Cu(111) (clean surface), tricarbonyl(2,3-dimethylbutadiene)ruthenium adsorbed on a full inhibitor layer of aniline (bound by aniline → C6H6N* + ½ H2; 5.4 per nm²), slab cell with a surface area of 1.48 nm² by optB88-vdW//r2SCAN+rVV10 (remark: not checked against measurements) → E<sub>ads</sub> of the molecule (negative = bound) -0.63 eV
Mo(110) (clean surface), MoO2Cl2 adsorbed on a full inhibitor layer of benzenethiol (bound by PhSH → C6H5* + S* + ½ H2; 2.0 per nm²), less one molecule per cell,, slab cell with a surface area of 1.54 nm² by rev-vdW-DF2//r2SCAN+rVV10 (remark: not checked against measurements) → E<sub>ads</sub> of the molecule (negative = bound) -4.73 eV
non-crystalline SiO<sub>2</sub> with 4.1 surface OH groups per square nanometer, tricarbonyl(trimethylenemethane)ruthenium adsorbed on a full inhibitor layer of trimethoxy(propyl)silane (bound by Si(nPr)(OMe)3 + H* → SiC5H13O2* + CH4O; 2.8 per nm²), less one molecule per cell,, slab cell with a surface area of 1.45 nm² by HSE06-D3(BJ)//r2SCAN+rVV10 (remark: not checked against measurements; one patch of a glass that a learned potential made; the slab has a lower form) → E<sub>ads</sub> of the molecule (negative = bound) -0.84 eV
non-crystalline Al<sub>2</sub>O<sub>3</sub> with 7.2 surface OH groups per square nanometer, BCl3 adsorbed, slab cell with a surface area of 1.11 nm² by rev-vdW-DF2//r2SCAN+rVV10 (remark: not checked against measurements; includes a surface proton's move; one patch of a glass that a learned potential made; the slab has a lower form) → E<sub>ads</sub> of the molecule (negative = bound) -1.60 eV
Ru(0001) (clean surface), MoO2Cl2 adsorbed on a full inhibitor layer of aniline (bound by aniline → C6H6N* + ½ H2; 1.9 per nm²), slab cell with a surface area of 1.57 nm² by optB88-vdW//r2SCAN+rVV10 (remark: not checked against measurements) → E<sub>ads</sub> of the molecule (negative = bound) -2.75 eV
non-crystalline HfO<sub>2</sub> with 6.7 surface OH groups per square nanometer, HfCl4 adsorbed on a full inhibitor layer of acetic acid (bound by AcOH + OH* → C2H3O2* + H2O; 6.7 per nm²), less one molecule per cell,, slab cell with a surface area of 1.19 nm² by optB88-vdW//r2SCAN+rVV10 (remark: not checked against measurements; one patch of a glass that a learned potential made) → E<sub>ads</sub> of the molecule (negative = bound) -1.65 eV
TiN(111) with a full monolayer of O at the next-layer N lattice sites and 1/3 ML H bonded to O, tetrakis(dimethylamido)hafnium adsorbed on a full inhibitor layer of trimethoxy(propyl)silane (bound by Si(nPr)(OMe)3 + H* → SiC5H13O2* + CH4O; 1.8 per nm²), slab cell with a surface area of 1.62 nm² by rev-vdW-DF2//r2SCAN+rVV10 (remark: not checked against measurements) → E<sub>ads</sub> of the molecule (negative = bound) -0.80 eV
W(110) (clean surface), MoO2Cl2 adsorbed on a full inhibitor layer of butanethiol (bound by BuSH → C4H9* + S* + ½ H2; 2.7 per nm²), less one molecule per cell,, slab cell with a surface area of 1.48 nm² by rev-vdW-DF2//r2SCAN+rVV10 (remark: not checked against measurements) → E<sub>ads</sub> of the molecule (negative = bound) -3.58 eV
amorphous Si3N4 with 4.3 NH2 and 4.3 NH per nm², tricarbonyl(trimethylenemethane)ruthenium adsorbed on a full inhibitor layer of 2,2,6,6-tetramethyl-3,5-heptanedione (enol) (bound by Hthd + NH2* → C11H19O2* + NH3; 1.7 per nm²), 1.16 nm² cell by optB88-vdW//r2SCAN+rVV10 (remark: not checked against measurements; one patch of a glass that a learned potential made; the slab has a lower form) → E<sub>ads</sub> of the molecule (negative = bound) -0.69 eV
bare C54-TiSi2(001), butylphosphonic acid adsorbed, 1.57 nm² cell by r2SCAN+rVV10 (remark: not checked against measurements; the slab has a lower form) → E<sub>ads</sub> of the molecule (negative = bound) -2.43 eV